Computed values

r²SCAN+rVV10 run on NF₃ adsorption complex on clean Ru(0001), molecular adsorbate, areal density 0.99 nm⁻² (remark: at best metastable, as a reacted form is lower in r2SCAN+rVV10) finished: net atoms-in-molecules (Bader) charge on the adsorbate = -0.22 e, adsorbate-induced work-function shift, Δφ = -0.12 eV